Computed values

According to PBEsol on HSE06 geometries, the Ba-Ba pair (Ba_Hf–Ba_Hf) in monoclinic HfO2 (P21/c, no. 14) (charge -1, spin 1/2, about C1 symmetry, nucleus: Ba with 9 O at 2.35 to 3.32 Å, part of the defect, 2.57 Å from the atom with the most spin) (remark: this charge is never the stable one; the isotropic part lacks core polarization) has an isotropic ¹³⁷Ba hyperfine coupling a of -6.52 MHz and an anisotropic ¹³⁷Ba hyperfine parameter b (A∥ = a + 2b) of 0.41 MHz.